SrPd$_3$Rh$_4$O$_{12}$ (Im$\bar{3}$) / r²SCAN / mean Bader basin volume (Sr) 14.1 Å³ / mean Bader basin volume (Pd) 13.3 Å³ / mean Bader basin volume (Rh) 10.9 Å³ / mean Bader basin volume (O) 9.8 Å³
MgMn3Rh3P4 (P-6m2) / r²SCAN / mean Bader basin volume (Mg) 5.7 Å³ / mean Bader basin volume (Mn) 10.2 Å³ / mean Bader basin volume (Rh) 16.6 Å³ / mean Bader basin volume (P) 16.4 Å³
FrK$_2$Yb(PO$_4$)$_2$ (P$\bar{3}$m1) / r²SCAN / mean Bader basin volume (Fr) 35.4 Å³ / mean Bader basin volume (K) 19.0 Å³ / mean Bader basin volume (Yb) 12.1 Å³ / mean Bader basin volume (P) 2.8 Å³ / mean Bader basin volume (O) 16.3 Å³
CsKHgS$_2$ (Cmme) / r2SCAN+rVV10 / mean Bader basin volume (Cs) 42.2 Å³ / mean Bader basin volume (K) 21.2 Å³ / mean Bader basin volume (Hg) 29.2 Å³ / mean Bader basin volume (S) 37.3 Å³
NiCu$_3$ (P6$_3$/mmc) / r²SCAN / mean Bader basin volume (Ni) 11.3 Å³ / mean Bader basin volume (Cu) 11.1 Å³
CsAt2F (P4/mmm) / r2SCAN+rVV10 / mean Bader basin volume (Cs) 37.2 Å³ / mean Bader basin volume (At) 50.2 Å³ / mean Bader basin volume (F) 15.7 Å³
Ni$_3$AuGe$_6$ (R$\bar{3}$m) / r²SCAN / mean Bader basin volume (Ni) 12.4 Å³ / mean Bader basin volume (Au) 22.2 Å³ / mean Bader basin volume (Ge) 16.2 Å³
Rb$_2$Na$_2$GeS$_4$ (C2/c) / r2SCAN+rVV10 / mean Bader basin volume (Rb) 29.7 Å³ / mean Bader basin volume (Na) 10.3 Å³ / mean Bader basin volume (Ge) 12.9 Å³ / mean Bader basin volume (S) 38.4 Å³
ordered Sr$_{0.5}$Ca$_{0.5}$MgF$_4$ (I$\bar{4}$) / r²SCAN / mean Bader basin volume (Sr) 15.5 Å³ / mean Bader basin volume (Ca) 11.4 Å³ / mean Bader basin volume (Mg) 5.0 Å³ / mean Bader basin volume (F) 15.3 Å³
Bi$_3$O$_2$S$_3$ (I4/mmm) / r2SCAN+rVV10 / mean Bader basin volume (Bi) 20.2 Å³ / mean Bader basin volume (O) 12.1 Å³ / mean Bader basin volume (S) 26.5 Å³
A15 Nb3Ge (Pm-3n) / r²SCAN / mean Bader basin volume (Nb) 16.3 Å³ / mean Bader basin volume (Ge) 19.1 Å³
Sc$_2$Cr$_2$C$_3$ (C2/m) / r²SCAN / mean Bader basin volume (Sc) 10.2 Å³ / mean Bader basin volume (Cr) 10.7 Å³ / mean Bader basin volume (C) 13.4 Å³
C$_{16}$H$_{14}$INO (P2$_1$) / r2SCAN+rVV10 / mean Bader basin volume (C) 10.8 Å³ / mean Bader basin volume (H) 6.5 Å³ / mean Bader basin volume (O) 15.8 Å³ / mean Bader basin volume (N) 14.3 Å³ / mean Bader basin volume (I) 47.8 Å³
antimony orthophosphate (SbPO$_4$) (Pnma) / r2SCAN+rVV10 / mean Bader basin volume (Sb) 18.5 Å³ / mean Bader basin volume (P) 2.8 Å³ / mean Bader basin volume (O) 14.7 Å³
Rh3Bi14 (Fddd) / r2SCAN+rVV10 / mean Bader basin volume (Rh) 19.9 Å³ / mean Bader basin volume (Bi) 29.8 Å³
olivine NaYGeO$_4$ / r²SCAN / mean Bader basin volume (Na) 8.3 Å³ / mean Bader basin volume (Y) 12.9 Å³ / mean Bader basin volume (Ge) 8.0 Å³ / mean Bader basin volume (O) 16.9 Å³
ordered Ba$_{0.5}$Ca$_{0.5}$AgSb (P$\bar{3}$m1) / r2SCAN+rVV10 / mean Bader basin volume (Ba) 28.5 Å³ / mean Bader basin volume (Ca) 14.4 Å³ / mean Bader basin volume (Ag) 25.1 Å³ / mean Bader basin volume (Sb) 37.1 Å³
ScFeSi$_2$ (Pbam) / r²SCAN / mean Bader basin volume (Sc) 10.3 Å³ / mean Bader basin volume (Fe) 12.6 Å³ / mean Bader basin volume (Si) 16.9 Å³
Rb2LiSbCl6 (Fm-3m) / r2SCAN+rVV10 / mean Bader basin volume (Rb) 29.1 Å³ / mean Bader basin volume (Li) 3.5 Å³ / mean Bader basin volume (Sb) 17.6 Å³ / mean Bader basin volume (Cl) 32.1 Å³
C$_{10}$H$_8$CdN$_2$O$_4$S (P$\bar{4}$2$_1$m) / r2SCAN+rVV10 / mean Bader basin volume (N) 13.5 Å³ / mean Bader basin volume (H) 5.7 Å³ / mean Bader basin volume (Cd) 14.7 Å³ / mean Bader basin volume (C) 10.8 Å³ / mean Bader basin volume (O) 15.8 Å³ / mean Bader basin volume (S) 3.5 Å³
Ca3Cd2Ga (P-3m1) / r²SCAN / mean Bader basin volume (Ca) 15.5 Å³ / mean Bader basin volume (Cd) 37.1 Å³ / mean Bader basin volume (Ga) 38.4 Å³
Ca$_3$PI$_3$ (P2$_1$/m) / r2SCAN+rVV10 / mean Bader basin volume (Ca) 14.5 Å³ / mean Bader basin volume (P) 40.2 Å³ / mean Bader basin volume (I) 49.6 Å³
Y3Rh2Ir7 (R-3m) / r²SCAN / mean Bader basin volume (Y) 14.1 Å³ / mean Bader basin volume (Rh) 15.9 Å³ / mean Bader basin volume (Ir) 19.2 Å³
LaScCu10 (Pmmm) / r²SCAN / mean Bader basin volume (La) 20.8 Å³ / mean Bader basin volume (Sc) 11.8 Å³ / mean Bader basin volume (Cu) 14.2 Å³
FeSeBr$_7$ (Pc) / r2SCAN+U+rVV10 / mean Bader basin volume (Fe) 12.3 Å³ / mean Bader basin volume (Se) 18.0 Å³ / mean Bader basin volume (Br) 37.2 Å³
CaNi2RuO6 (R3) / r2SCAN+U / mean Bader basin volume (Ca) 11.2 Å³ / mean Bader basin volume (Ni) 8.5 Å³ / mean Bader basin volume (Ru) 10.1 Å³ / mean Bader basin volume (O) 11.8 Å³
Y3Rh2Si4 (C2/m) / r²SCAN / mean Bader basin volume (Y) 15.3 Å³ / mean Bader basin volume (Rh) 21.1 Å³ / mean Bader basin volume (Si) 20.1 Å³
C10H10N2NaO4ReS2 (P-1) / r2SCAN+rVV10 / mean Bader basin volume (S) 27.0 Å³
SrAuGa (Imm2) / r²SCAN / mean Bader basin volume (Sr) 18.9 Å³ / mean Bader basin volume (Au) 30.6 Å³ / mean Bader basin volume (Ga) 22.1 Å³
Cr5SiB2 (I4/mcm) / r²SCAN / mean Bader basin volume (Cr) 10.0 Å³ / mean Bader basin volume (Si) 15.1 Å³ / mean Bader basin volume (B) 9.3 Å³
YRhIr$_2$B (P4/mmm) / r²SCAN / mean Bader basin volume (Y) 12.8 Å³ / mean Bader basin volume (Rh) 16.7 Å³ / mean Bader basin volume (Ir) 19.1 Å³ / mean Bader basin volume (B) 6.0 Å³
Mg$_2$Ag$_9$Ga (P4/mmm) / r²SCAN / mean Bader basin volume (Mg) 6.2 Å³ / mean Bader basin volume (Ag) 19.9 Å³ / mean Bader basin volume (Ga) 15.8 Å³